| Compound | Symmetry | Case | Theory | Remark | ΔEf [eV] |
|---|---|---|---|---|---|
| ordered In₀.₇₅Ga₀.₂₅Se | P3m1, #156 | v_In⁰ defect (site 3 of 3), pure-element reservoirs, 32-atom supercell | PBE+D3(BJ) | doubtful | 2.44 |
| Cd₂HgZnSe₄ | P3m1, #156 | v_Se⁰ defect (next to 1 Cd and 3 Hg), pure-element reservoirs, 32-atom supercell | PBE | - | 1.41 |
| TiS₂ | - | v_Ti⁰ defect in a sheet, 48-atom cell, Ti-rich growth conditions | PBE | - | 7.29 |
| V2H | I41/amd | neutral V vacancy, 24-atom cell, H-rich | vdW-DF-cx | doubtful: it includes the strain energy of another functional's geometry | 2.53 |
| MgAl3B8 | Pmmm | neutral Al vacancy (site 1 of 2), 48-atom cell, from the pure elements | PBEsol | doubtful | 1.00 |
| romarchite (SnO) | - | v_Sn⁰ defect, 32-atom cell, Sn-rich growth conditions | vdW-DF-C09 | doubtful: it includes the strain energy of another functional's geometry | 2.78 |
| PtSeTe | P3m1, #156 | v_Pt⁰ defect, pure-element reservoirs, 27-atom supercell | PBEsol | - | 2.03 |
| InGa₂P₃ | P2₁, #4 | v_In⁰ defect, pure-element reservoirs, 24-atom supercell | PBEsol | doubtful | 3.78 |
| Ga2AlP3 | P3m1 | neutral Al-on-Ga antisite (site 3 of 4), 48-atom cell, from the pure elements | PBEsol | - | -0.33 |
| NbWS₄ | P-6m2, #187 | v_Nb⁰ defect, pure-element reservoirs, 24-atom supercell | vdW-DF-cx | doubtful: it includes the strain energy of another functional's geometry | 5.68 |
| TiNbO₄ | I-4m2, #119 | v_Ti⁰ defect, pure-element reservoirs, 30-atom supercell | PBE | - | 2.04 |
| ordered PbS₀.₈Te₀.₂ | I4/m, #87 | Te_S⁰ defect, pure-element reservoirs, 30-atom supercell | LDA | - | 0.66 |